Computed values

Bi2Sb4Se3Te6, ultrathin sheet, strained +2% along both in-plane axes
functional: GGA-PBEsol
electron affinity: 4.85 eV

BiSb5Te9, ultrathin sheet, uniaxially strained by +1% along a shortest lattice vector
functional: HSE06@PBE
electron affinity: 4.27 eV

MnBiSbTe4, ultrathin sheet, strained +3.6% along both in-plane axes
functional: GGA-PBE
electron affinity: 4.53 eV

SnSe, ultrathin sheet, strained -1% along both in-plane axes
functional: PW91
electron affinity: 3.46 eV